crystal; space group; case; functional; remark; CBM effective mass [mₑ]; experiment
ZrSn3S7Se; Pm; free-standing 2D crystal, 1 layer; HSE06+D3; -; 0.34; -
K3RbAl4As4O2; P1; -; hybrid DFT (HSE06); doubtful; 0.24; -
Cu2In2SeS3; C2; -; DFT (r2SCAN); doubtful: the gap is so narrow that the bands may be inverted; 0.06; -
K3NbO2Se2; Fmm2; -; DFT (r2SCAN); -; 1.21; -
Be2SnSiSbAs3; P1; -; DFT (r2SCAN); -; 0.28; -
Tl2O; R-3m; sheet, 4 layers; DFT (LDA); -; 0.13; -
AgCd2BSe4; I-4; -; DFT (r2SCAN); -; 0.11; -
SrCaMgPBi; Cmc2_1; -; PBEsol+D3; -; 0.28; -
CuAsSe2; Pnma; -; r2SCAN+rVV10; -; 0.31; -
HgSe; Pnma; -; HSE06+D3; -; 0.16; HgSe (F-43m): electron mass = 0.03 m_e (density-of-states)
HfTiS4; Imma; -; mBJ; -; 0.45; -
MgCd3TeSe3; R3m; -; HLE17; -; 0.17; -
TlCrVI6; P312; -; HISS; -; 0.95; -
SeO3; R-3c; -; DFT (r2SCAN); -; 0.45; -
Sr3AsSb; Pmmn; -; hybrid DFT (HSE06); -; 0.49; -
double perovskite MgLa2ZrO6; -; -; r2SCAN+D3(BJ); doubtful; 2.77; -
Li12As2BiP; Imm2; -; vdW-DF; -; 0.31; -
Lu8O8H5F3; R3m; -; DFT (PBEsol); -; 1.87; -
Ba2Zn2PSbO; P1; -; DFT (r2SCAN); -; 0.27; -
ordered GaTe0.5Se0.5; P6_3mc; free-standing 2D crystal, 3 layers; DFT (r2SCAN); -; 0.16; -
KAg3ZrSeS3; R3m; -; DFT (PBEsol); -; 0.29; -
Sr3CoC3PN2; Pm; -; DFT (r2SCAN); -; 1.10; -
BeTl2GeTe4; I-42m; -; DFT (r2SCAN); -; 0.63; -
Na3Li2SbO5; Cm; -; AM05; -; 0.41; -
Mg3Sn5O8; Cmm2; free-standing 2D crystal, 2 layers; r2SCAN+D3(BJ); doubtful; 1.83; -
Cd4ZnSe5; R3m; -; r2SCAN+D3(BJ); -; 0.10; -
Ba2HfZrF12; C222; -; DFT (r2SCAN); doubtful: two programs disagree under PBEsol; 8.31; -
NaLi2Lu3Rh3Sb3; Imm2; -; DFT (r2SCAN); doubtful: two programs disagree under PBEsol; 0.32; -
Li2AgAsS4; I-42m; -; DFT (r2SCAN); -; 0.62; -
tetragonal BiOCl; P4/nmm; -; rSCAN; -; 0.36; -
YPSe4; P-1; free-standing 2D crystal, 2 layers; DFT (LDA); -; 0.78; -
MgAsP; Pna21; -; DFT (PBEsol); -; 0.48; -